r2SCAN+rVV10//rev-vdW-DF2 gives the decomposition of surface-bound BN(CH3)2 to surface-bound N(CH3)2 and boron adatom on Mo(321) (remark: the same calculation in rev-vdW-DF2 missed its lab check) an activation barrier from the adsorbed reactant of 1.22 eV.
optB88-vdW//rev-vdW-DF2 predicts that the reaction CH2NH2* → CH2NH* + H* on Si/Ti-terminated C54-TiSi2(131) (axes a < b < c) (remark: the same calculation in rev-vdW-DF2 missed its lab check) has an activation barrier from the adsorbed reactant of 0.96 eV.
RPBE//rev-vdW-DF2 gives C2H6* → C2H5* + H* on the Si-terminated (10-11) surface of hexagonal MoSi2 (remark: the reactant is unbound in this method, so this means little) an activation barrier from the adsorbed reactant of 1.77 eV.
rev-vdW-DF2 gives the elementary step CCHCHC(C)C* + * → CCHCHCC* + C* on Ru(0001) (remark: this method missed its lab check) an activation barrier from the adsorbed reactant of 0.94 eV.
RPBE//rev-vdW-DF2 predicts that scission of surface-bound CHCHCHC into surface-bound CHCHC and CH on Ir(111) has an activation barrier from the adsorbed reactant of 0.93 eV.
RPBE//rev-vdW-DF2 predicts that amidinate ligand loss Al(Me-amd)I2* → AlI2* + Me-amd* on mixed Al/Ni-terminated NiAl(110) (Me-amd: N,N'-dimethylacetamidinate) (remark: the reactant is unbound in this method, so this means little) has an activation barrier from the adsorbed reactant of 0.44 eV.
optB88-vdW//rev-vdW-DF2 gives the surface reaction SiH3Br(a) → SiH2Br(a) + H(a) on the Si termination of TiSi(210) (unit cell axes b < c < a) (remark: the same calculation in rev-vdW-DF2 missed its lab check; it probably has a faster way to split) an activation barrier from the adsorbed reactant of 0.19 eV and an energy of the transition state relative to the gas-phase reactant of -1.31 eV.
rev-vdW-DF2 gives O loss from cyclo[CH(O)CHCHCHCHCHCHCH]* to the surface, giving cyclo[CHCHCHCHCHCHCHCH]* + O*, on Cu(111) (remark: this method missed its lab check) an activation barrier from the adsorbed reactant of 0.33 eV.
optB88-vdW//rev-vdW-DF2 gives the decomposition of surface-bound CH3C(O)CHCHCHCH to surface-bound CH3C(O)CHCHCHC and hydrogen adatom on Rh(211) (remark: the same calculation in rev-vdW-DF2 missed its lab check) an activation barrier from the adsorbed reactant of 0.40 eV.
optB88-vdW//rev-vdW-DF2 gives the reaction Si(CH3)2(N(CH3)2)* → N(CH3)2* + Si(CH3)2* on W(110) (remark: the same calculation in rev-vdW-DF2 missed its lab check) an activation barrier from the adsorbed reactant of 0.70 eV.
rev-vdW-DF2 gives the fragmentation of surface-bound Al(CH3CH(CH2)CH3)F into AlF and CH3CH(CH2)CH3 adsorbates on the aluminum-terminated (110) facet of Al3Ta (remark: this method missed its lab check; the saddle has no imaginary mode on a rigid slab) an activation barrier from the adsorbed reactant of 0.85 eV.
rev-vdW-DF2 predicts that the reaction W(OH)F4* → WOF4* + H* on Si-terminated tetragonal WSi2(112) (remark: this method missed its lab check) has an activation barrier from the adsorbed reactant of 1.42 eV.
r2SCAN+rVV10//rev-vdW-DF2 gives the reaction Mo(N(CH3)2)2(NH3)* → Mo(N(CH3)2)(NH3)* + N(CH3)2* on Mo/N-terminated β-Mo2N(001) (remark: the same calculation in rev-vdW-DF2 missed its lab check) an activation barrier from the adsorbed reactant of 1.11 eV.
optB88-vdW//rev-vdW-DF2 gives CH3Br* dissociation to CH3* + Br* on the TiN(100) surface exposing both N and Ti (remark: the same calculation in rev-vdW-DF2 missed its lab check) an activation barrier from the adsorbed reactant of 0.29 eV and an energy of the transition state relative to the gas-phase reactant of -0.28 eV.
optB88-vdW//rev-vdW-DF2 gives the reaction Co(tmeda)Cl* → Co(tmeda)* + Cl* on Al/Co-terminated CoAl(110) (tmeda: tetramethylethylenediamine) (remark: the same calculation in rev-vdW-DF2 missed its lab check; the program warned about an electronic state) an activation barrier from the adsorbed reactant of 0.04 eV.
rev-vdW-DF2 predicts that the decomposition of adsorbed Ta(N(CH3)2)(NH) to adsorbed Ta(NH) and N(CH3)2 on the nitrogen-terminated (10-11) surface of ε-TaN (remark: this method missed its lab check) has an activation barrier from the adsorbed reactant of 0.82 eV.